Task: estimate the DFT-PBEsol result for LaInO3 (P63/mmc) (-1% uniaxial strain along [11-20]) (remark: without LO-TO splitting).
Answer: highest zone-center phonon frequency 618 cm-1